Simulation summary

HSE06 run on orthorhombic Al1 Ba1 La1 O4 (space group P2₁2₁2₁, orthorhombic), temperature: 600 finished: lattice thermal conductivity in its best direction at 600 K by the Boltzmann equation in HSE06 = 1.32 W/(m K), mean lattice thermal conductivity with one isotope of each element at 600 K by the Boltzmann equation in HSE06 = 1.30 W/(m K), share of the heat-carrying phonons' scattering that is by four-phonon collisions at 600 K by the Boltzmann equation in HSE06 = 13.1 %, free path beyond which half of the heat is carried at 600 K by the Boltzmann equation in HSE06 = 8.8 nm, lattice thermal conductivity along a at 600 K by the Boltzmann equation in HSE06 = 1.26 W/(m K), lattice thermal conductivity along b at 600 K by the Boltzmann equation in HSE06 = 1.31 W/(m K)